Calculated properties

Task: estimate the DFT-r2SCAN result for InRh4Ca2Sb3 (space group P-4m2, tetragonal).
Answer: average atomic basin volume of calcium from Bader analysis 14.3 Å^3, average atomic basin volume of rhodium from Bader analysis 22.6 Å^3, average atomic basin volume of indium from Bader analysis 19.2 Å^3 and average atomic basin volume of antimony from Bader analysis 24.0 Å^3